First-principles data

crystal & space group & theory & near-Fermi-level density of states (DOS, window half-width ≈ 0.2 eV) [states/eV per atom] & mean carrier speed at the Fermi energy [10⁵ m/s] \\
\hline
Ti2RuRh & Fm-3m & SCAN & 0.880 & 3.450 \\